Computed values

transition-state theory on r2SCAN+rVV10 run on amorphous Al2O3 film surface with an areal OH density of 7.2/nm², Mo(CO)6 adsorbed on a full inhibitor layer of butyl(dimethylamino)dimethylsilane (bound by SiMe2(nBu)(NMe2) + H* → SiC6H15* + C2H7N; 2.7 per nm²), 1.11 nm² cell, gas at 10 Pa (remark: not checked against measurements; one patch of a glass that a learned potential made; the slab has a lower form; with estimated vibrations) finished: lg θeq for molecular adsorption at 250 °C, with no reactions considered = -8.7
transition-state theory on r2SCAN+rVV10 run on amorphous SiO2 film surface with an areal OH density of 4.1/nm², (dimethylamino)dimethyl(3,3,3-trifluoropropyl)silane adsorbed, 1.45 nm² cell, gas at 10 Pa (remark: not checked against measurements; one patch of a glass that a learned potential made; the slab has a lower form) finished: lg θeq for molecular adsorption at 250 °C, with no reactions considered = -4.9
transition-state theory on rev-vdW-DF2//r2SCAN+rVV10 run on bare W(110), (1-ethyl-1,4-cyclohexadiene)(ethylbenzene)ruthenium adsorbed, 1.13 nm² cell, gas at 10 Pa (remark: this method missed its lab check on desorption; crowded by its periodic images; the adsorbed molecule has a nearly broken bond) finished: lg θeq for molecular adsorption at 250 °C, with no reactions considered = 0.0
transition-state theory on optB88-vdW//r2SCAN+rVV10 run on Si0.5Ge0.5(100)-2×1 surface with one hydrogen atom bonded to each end of every dimer, GeH4 adsorbed, 1.22 nm² cell, gas at 10 Pa (remark: not checked against measurements; one random arrangement of the alloy) finished: lg θeq for molecular adsorption at 250 °C, with no reactions considered = -8.0
transition-state theory on optB88-vdW//r2SCAN+rVV10 run on amorphous Si3N4 film surface with NH2 and NH site densities of 4.3 and 4.3 nm⁻², respectively, tetrakis(ethylmethylamido)hafnium adsorbed on a full inhibitor layer of acetic acid (bound by AcOH + NH2* → C2H3O2* + NH3; 4.3 per nm²), less one molecule per cell,, 1.16 nm² cell, gas at 10 Pa (remark: not checked against measurements; crowded by its periodic images; one patch of a glass that a learned potential made; the slab has a lower form; with estimated vibrations) finished: lg θeq for molecular adsorption at 250 °C, with no reactions considered = -4.8
transition-state theory on optB88-vdW//r2SCAN+rVV10 run on clean Ru(0001) surface, HfCl4 adsorbed on a full inhibitor layer of methanethiol (bound by MeSH → CH3S* + ½ H2; 6.3 per nm²), 1.57 nm² cell, gas at 10 Pa (remark: not checked against measurements; the inhibitors move aside, over an unknown barrier; with estimated vibrations) finished: lg θeq for molecular adsorption at 250 °C, with no reactions considered = -5.6
transition-state theory on HSE06-D3(BJ)//r2SCAN+rVV10 run on amorphous TiO2 film surface with an areal OH density of 4.1/nm², butanal adsorbed, 1.46 nm² cell, gas at 10 Pa (remark: not checked against measurements; one patch of a glass that a learned potential made) finished: lg θeq for molecular adsorption at 250 °C, with no reactions considered = -2.6
transition-state theory on rev-vdW-DF2//r2SCAN+rVV10 run on clean Cu(100) surface, HfCl4 adsorbed on a full inhibitor layer of aniline (bound by aniline → C6H6N* + ½ H2; 3.9 per nm²), less one molecule per cell,, 1.01 nm² cell, gas at 10 Pa (remark: not checked against measurements; the inhibitors move aside, over an unknown barrier; with estimated vibrations) finished: lg θeq for molecular adsorption at 250 °C, with no reactions considered = 0.0
transition-state theory on rev-vdW-DF2//r2SCAN+rVV10 run on clean Mo(110) surface, tricarbonyl(cycloheptatriene)molybdenum adsorbed on a full inhibitor layer of (dimethylamino)trimethylsilane (bound by SiMe3(NMe2) → SiC5H14N* + ½ H2; 2.0 per nm²), less one molecule per cell,, 1.54 nm² cell, gas at 10 Pa (remark: not checked against measurements; the adsorbed molecule has taken so much charge that it has all but reacted; with estimated vibrations) finished: lg θeq for molecular adsorption at 250 °C, with no reactions considered = 0.0
transition-state theory on optB88-vdW//r2SCAN+rVV10 run on amorphous HfO2 with 6.7 OH per nm², (cyclopentadienyl)tris(dimethylamido)hafnium adsorbed on a full inhibitor layer of 3-hexyne (bound by hexyne + H* → C6H11*; 2.5 per nm²), 1.19 nm² cell, gas at 10 Pa (remark: not checked against measurements; one patch of a glass that a learned potential made; with estimated vibrations) finished: lg θeq for molecular adsorption at 250 °C, with no reactions considered = -6.3
transition-state theory on r2SCAN+rVV10 run on bare TiN(100) slab, ZrCl4 adsorbed on a full inhibitor layer of butanethiol (bound by BuSH → C4H9S* + ½ H2; 5.6 per nm²), less one molecule per cell,, 1.78 nm² cell, gas at 10 Pa (remark: not checked against measurements; its electronic state is in doubt; the reference layer relaxed to a lower form; with estimated vibrations) finished: lg θeq for molecular adsorption at 250 °C, with no reactions considered = -9.7